Simulation summary

compound	system	method	remark	result
the gas-phase reaction AuCl → Au + Cl	-	a collision-limit estimate on CCSD(T)//PBE0-D3(BJ)	not checked against measurements	upper limit of log10 k∞ (k∞ in s⁻¹) at 200 °C -16.2; upper limit of log10 k∞ (k∞ in s⁻¹) at 300 °C -10.8; upper limit of log10 k∞ (k∞ in s⁻¹) at 400 °C -7.0
Mo at the fcc Rh Σ5 (210)[001] symmetric tilt GB	solute coverage of one atom per 0.81 nm²	DFT-PBEsol	the same calculation in r2SCAN missed its lab check	ΔE_seg for the most stable segregation site, bulk Rh substitutional reference (negative = attractive) -0.05 eV